Calculated properties

We ran harmonic transition-state theory on RPBE//rev-vdW-DF2 on the bond scission of adsorbed CH3CH2CH2CH2 that gives CH3CH2CHCH2* and H* on rhodium (100) and found that its log10 of the forward rate constant in s⁻¹ (200 °C) is 10.8, its log10 of the forward rate constant in s⁻¹ (300 °C) is 11.2, its log10 of the forward rate constant in s⁻¹ (400 °C) is 11.4 and its log10 of the backward rate constant in s⁻¹ (300 °C, per site at unit coverages) is 8.1.

We ran optB88-vdW//rev-vdW-DF2 on Ru(Me-amd)2(CO)2 adsorbed on Ru(10-15) precovered with 5.9 Al per nm² (1.69 nm² cell, Me-amd: N,N'-dimethylacetamidinate) (remark: the same calculation in rev-vdW-DF2 missed its lab check on clean surfaces) and found that its adsorption energy (negative if bound) is -4.25 eV.

When halite-structured ZnO with a cation-site Li occupancy of 8.33% and compensating oxygen vacancies making up 4.17% of the O sublattice (stress-free, one quasi-random Zn44Li4O46 cell) is calculated with r²SCAN (remark: the same calculation in r2SCAN+rVV10 missed its lab check), the energy relative to the wurtzite phase is 139.4 meV per formula unit.

When the band of the bend of PH bonded to two In and P (the higher in wavenumber of 2 such; 4 modes per cell) on InP(100)-(2×2), ending in P dimers with one H each (1.4 nm² cell) is calculated with r2SCAN+rVV10 (remark: not checked against measurements), the infrared intensity (per cell, field normal to the surface) is 0.7 km/mol.